Within PBEsol on HSE06 bands with spin–orbit coupling, InN (-1.2% biaxial strain in the (0001) plane) is found to have a directionally averaged electron mobility at 300 K of 4365 cm2/V·s, a mean mobility of electrons parallel to the strained plane at T = 300 K of 4198 cm2/V·s, an electron mobility perpendicular to the strained plane at 300 K of 4700 cm2/V·s, a hole mobility at 300 K averaged over x, y and z of 61.76 cm2/V·s, a μ<sub>p</sub> (∥ strained plane, avg., 300 K) of 68.88 cm2/V·s and a 300 K hole mobility in the direction normal to the strained plane of 47.50 cm2/V·s. In the lab, InN (wurtzite, P63mc) shows an electron mobility of 3200 cm²/(V s) (298 K, low doping). In the lab, unstrained InN (wurtzite, P63mc) shows a hole mobility of 30 cm²/(V s) (300 K).
Within PBEsol on HSE06 bands with spin–orbit coupling, B3 BeTe (-1% uniaxial strain along [111]) is found to have a directionally averaged electron mobility at 300 K of 463.2 cm2/V·s, an electron mobility μ<sub>e</sub> in the loading direction at T = 300 K of 429.4 cm2/V·s, an average electron mobility perpendicular to the stress at 300 K of 480.1 cm2/V·s, a hole mobility at 300 K averaged over x, y and z of 865.0 cm2/V·s, a hole mobility parallel to the applied stress at 300 K of 1406 cm2/V·s and an average hole mobility perpendicular to the stress at 300 K of 594.8 cm2/V·s. As measured, unstrained BeTe (zincblende, F-43m) has a hole mobility of 20 cm²/(V s) (298 K).
Within PBEsol on HSE06 bands with spin–orbit coupling, ordered In<sub>0.5</sub>Ga<sub>0.5</sub>N in P-4m2, tetragonal (+2.4% uniaxial strain along [001]) is found to have a directionally averaged electron mobility at 300 K of 2917 cm2/V·s, an electron mobility μ<sub>e</sub> in the loading direction at T = 300 K of 2720 cm2/V·s, an average electron mobility perpendicular to the stress at 300 K of 3016 cm2/V·s, a hole mobility at 300 K averaged over x, y and z of 122.6 cm2/V·s, a hole mobility parallel to the applied stress at 300 K of 107.5 cm2/V·s and an average hole mobility perpendicular to the stress at 300 K of 130.2 cm2/V·s.
chalcopyrite-type LiPN<sub>2</sub> was studied in PBEsol on HSE06 bands with spin–orbit coupling, where its directionally averaged electron mobility at 300 K equals 283.3 cm2/V·s, its electron mobility in the ab plane at 300 K equals 281.1 cm2/V·s and its electron mobility along the c axis at 300 K equals 287.7 cm2/V·s.